Compound	Space group	Case	Theory	Result
ordered Hg0.25Cd0.75Te	P-4m2, No. 115	conduction electrons	HSE06 + spin-orbit coupling	Seebeck coefficient at 900 K (doping 1e+18 per cm³) -318 μV/K; Seebeck coefficient at 900 K (doping 1e+19 per cm³) -148 μV/K
D022 tantalum trialuminide	-	valence-band holes	HSE06 + spin-orbit coupling	Seebeck coefficient at 900 K (doping 1e+18 per cm³) 0 μV/K; Seebeck coefficient at 900 K (doping 1e+19 per cm³) 0 μV/K; Seebeck coefficient at 900 K (doping 1e+20 per cm³) 5 μV/K; Seebeck coefficient at 900 K (doping 1e+21 per cm³) 48 μV/K